Computed values

crystal	symmetry	case	functional	median phonon MFP for thermal transport [nm]	median vg (heat carriers) [km s⁻¹]	thermal-conductivity-weighted median phonon lifetime [ps]
BaP4Te2	Pnma	at 600 K	r2SCAN+rVV10	8.3	2.0	3.4
La3TaO7	P-1	at 600 K	DFT (r2SCAN)	12	2.7	4.4